Compound; Symmetry; System; Functional; Computed widest gap near the Fermi level [eV]; Computed gap between filled and empty levels [eV]; Net spin moment of the cell [μB]; Largest spin moment on one atom [μB]
SbI3Cl8; P-1; Se substituting for I (next to 2 I), 11.1% Se; HSE06@PBE; 0.831; 0.831; 1; 0.165